crystal; space group; theory; result
sodium magnesium vanadium oxide (NaMg4V3O12); I-42d, tetragonal; r2SCAN; "energy above hull (E_hull) 0.0 meV per atom; atomization energy per atom 5.60 eV atom⁻¹; ρ_calc 3.41 g cm⁻³"
BaMg5Sn2; Immm; r2SCAN; "reflectance at 450 nm 63 %; reflectance at 550 nm 58 %; reflectance at 633 nm 57 %; reflectance at 650 nm 57 %"
K3Mo(PO4)2; P-3m1, trigonal; r2SCAN+U; "average partial charge on potassium by Bader partitioning 0.87 e; average partial charge on molybdenum by Bader partitioning 2.12 e; average partial charge on phosphorus by Bader partitioning 3.87 e; average partial charge on oxygen by Bader partitioning -1.56 e"
LaHfTiIr2 intermetallic; I-4m2, tetragonal; r2SCAN; "ωp 3.43 eV; root mean square (RMS) electron velocity on the Fermi surface 3.28 ×10⁵ m/s; bulk resistivity × electron mean free path 14.7 ×10⁻¹⁶ Ω m²; minimum plasma energy ħω_p 2.93 eV; maximum Drude plasma frequency 3.66 eV; ρλ product along the best axis 13.1 ×10⁻¹⁶ Ω m²"
silver cobalt fluoride (AgCoF6); P-1, triclinic; r2SCAN+U+rVV10; CBM effective mass 5.10 m_e
AgCuScF6; C2/c; r2SCAN+U; "silver 4d occupation number per atom 9.9; normalized first moment of the occupied Ag 4d projected density of states about the VBM -0.71 eV; copper 3d occupation number per atom 9.1; normalized first moment of the occupied Cu 3d projected density of states about the VBM -4.21 eV; scandium 3d occupation number per atom 1.0; normalized first moment of the occupied Sc 3d projected density of states about the VBM -4.92 eV"
indium gallium chromium fluoride (InGaCrF6); C2, monoclinic; r2SCAN+U; "energy above hull (E_hull) 84 meV per atom; ρ_calc 3.90 g cm⁻³"
YZn3Ga2 intermetallic; C2/m, monoclinic; r2SCAN; "nearest-neighbour Ga–Ga distance 2.39 angstrom; Zn–Ga nearest-neighbor distance 2.45 angstrom; Y–Ga nearest-neighbor distance 3.00 angstrom"